Computed values

According to DFT-PBEsol, Ca2Pd3AgGa4 [No. 115] has a density of electronic states g(E) within roughly 0.2 eV on either side of the Fermi level of 0.496 states/eV per atom.

At the DFT (r2SCAN) level, Ni2Ge [P63/mmc] (-0.8% uniaxial strain along [11-20]) shows a density of electronic states g(E) within roughly 0.2 eV on either side of the Fermi level of 0.582 states/eV per atom, an energy relative to the unstrained structure of 0.358 meV per atom and an axial stress under uniaxial loading (tensile positive) of -1.093 GPa.